compound  space group  system  theory  remark  result
wurtzite GaN  P63mc  Pt on Ga's site, in its lowest form at each charge  HSE  not checked against measurements  change in formation energy at a hydrostatic volume change of -1.5% (charge -1, Fermi level at the valence band top) 122 meV; change in formation energy at a hydrostatic volume change of +1.5% (charge -1, Fermi level at the valence band top) -120 meV; change in formation energy at -2% biaxial strain in the (001) plane (charge -1, Fermi level at the valence band top) -7 meV; change in formation energy at +2% biaxial strain in the (001) plane (charge -1, Fermi level at the valence band top) -195 meV; change in formation energy at -1% strain under uniaxial stress along [100] in the most favourable orientation (charge -1, Fermi level at the valence band top) -36 meV; change in formation energy at +1% strain under uniaxial stress along [100] in the most favourable orientation (charge -1, Fermi level at the valence band top) -45 meV
Cl on O's site in a stack of monoclinic HfO2(010) between Mo(110) electrodes with 5.6 more O per nm²  -  10.1 Å from the electrode's outer plane at interface 1, in the monoclinic HfO2, at a site bonded to 3 Hf, 9.4×10¹³ per cm²  HSE  one site in one model  charge state at the electrode's Fermi level 1 e; number of Bader electrons that the electrode gains from the defect 0.37; length of the Cl atom's shortest bond, to Hf 2.4 Å; Bader charge of the Cl atom -0.69 e
one N atom replacing one O atom in amorphous In-Ga-Zn oxide (In:Ga:Zn atomic ratio 1:1:4)  -  O site originally coordinated by Ga (1.84 Å), two Zn (1.99 and 2.25 Å) and In (2.18 Å)  HSE  a learned potential made the glass; not checked against measurements, and a related check on crystals missed; a single hole may be bound too weakly; one site in one model  transition level below conduction band (+1/0) 1.27 eV; transition level below conduction band (0/-1) 1.01 eV; transition level above valence band (+1/0) 1.06 eV; transition level above valence band (0/-1) 1.32 eV
amorphous InGaZnO4  -  O atom (bonded to 1 Ga and 3 Zn; to 2 In, 1 Ga and 1 Zn without the defect; 3.64 Å from the defect) at an O vacancy holding one H (charge +1; as H on metal; the missing O was bonded to 1 Ga and 2 Zn; nearest metals Zn at 1.9 Å, Zn at 2.1 Å, Ga at 2.1 Å, Zn at 2.8 Å and In at 3.3 Å)  r²SCAN  such values missed their lab check; a learned potential made the glass; includes a lasting rearrangement of the glass; the sign means little, as η is near 1  quadrupole coupling C_Q of ¹⁷O -2.91 MHz; field-gradient asymmetry η 0.95
amorphous oxide of In and Ga in the atomic ratio 1:2  -  O atom (neighbours Ga at 1.86 Å (which has 4 O), Ga at 1.86 Å (3 O), Ga at 1.95 Å (5 O); 2.84 Å from the defect) at an O vacancy (charge +1; the missing O was bonded to 3 Ga; nearest metals Ga at 1.9 Å, Ga at 2.0 Å, Ga at 2.5 Å, In at 3.2 Å and Ga at 3.3 Å)  LAK on r2SCAN geometries  not checked against measurements; a learned potential made the glass; it may ionize in a larger cell; this form is never the stable one in HSE06  isotropic ¹⁷O hyperfine coupling -63.8 MHz; principal ¹⁷O hyperfine value (smallest in size) -56.1 MHz; principal ¹⁷O hyperfine value (middle in size) -56.1 MHz; principal ¹⁷O hyperfine value (largest in size) -79.1 MHz
dissociative electron ionisation of an isolated ZrClI molecule giving neutral ZrI, Cl⁺ and 2 outgoing electrons  -  -  ωB97M-V//ωB97X-D3(BJ)  not checked against measurements; a ground state's spin is unsure  thermochemical threshold energy at 0 K 18.32 eV
amorphous oxide of Ga and Zn in the atomic ratio 1:2  -  Ga atom (bonded to 4 O; 2.88 Å from the defect) at interstitial H (charge -1; as a hydroxyl; nearest metals Zn at 2.3 Å, Zn at 2.4 Å, Ga at 2.6 Å, Ga at 2.6 Å and Ga at 2.9 Å)  HSE06 on r2SCAN geometries  such values missed their lab check; a learned potential made the glass; metals trap two of the electrons, and in HSE06 such forms are almost never as stable as charge +1  quadrupole coupling C_Q of ⁷¹Ga -24.1 MHz
amorphous In-Ga oxide (In:Ga = 1:1)  -  In atom (bonded to 5 O and 1 H; to 6 O without the defect; 2.05 Å from the defect) at an O vacancy holding one H (charge -1; as H on metal; the missing O was bonded to 4 In; nearest metals In at 2.1 Å, In at 2.3 Å, In at 2.3 Å, In at 2.6 Å and Ga at 3.1 Å)  HSE06 on r2SCAN geometries  such values missed their lab check, which had only other elements; a learned potential made the glass; it may ionize in a larger cell; metals trap two of the electrons, and in HSE06 such forms are almost never as stable as charge +1  quadrupole coupling C_Q of ¹¹⁵In 204 MHz
gas-phase reaction CH3CH(CH3)NC(CH3)NC(CH3)CH3 → CH3CHNC(CH3)NC(CH3)CH3 + CH3  -  -  a collision-limit estimate on PBE0-D3(BJ) with Lindemann falloff  not checked against measurements  log10 of an upper bound on the rate constant in s⁻¹ (300 °C, in 100 Pa of N2) -7.4
the gas-phase reaction SiMe3(iBu) → SiHMe3 + Me2C=CH2  -  -  transition-state theory on ωB97M-V//PBE0-D3(BJ)  not checked against measurements  log10 of the high-pressure rate constant in s⁻¹ (200 °C) -24.6; log10 of the high-pressure rate constant in s⁻¹ (300 °C) -18.1; log10 of the high-pressure rate constant in s⁻¹ (400 °C) -13.4
(111) surface of iridium with 25% of its fcc hollows occupied by oxygen in a 2×2 superstructure  -  C atom (bonded to 3 H and C; one of 3 alike) of intact adsorbed AlEt3, at a coverage of 0.98/nm²  RPBE ΔSCF on r2SCAN+rVV10 geometries  its lab check passed, but had no case like this; at best metastable, as a reacted form is lower  core-level C 1s binding energy (from the Fermi level, calibrated to one measured line) 283.37 eV
amorphous In-Ga-Zn oxide (In:Ga:Zn = 1:4:1)  -  In atom (bonded to 6 O; 3.81 Å from the defect) at an O vacancy (charge +2; the missing O was bonded to 1 In and 2 Ga; nearest metals Ga at 1.7 Å, Ga at 2.1 Å, In at 2.8 Å, Zn at 3.0 Å and Ga at 3.4 Å)  r²SCAN  such values missed their lab check, which had only other elements; a learned potential made the glass  quadrupole coupling C_Q of ¹¹⁵In 249 MHz; field-gradient asymmetry η 0.30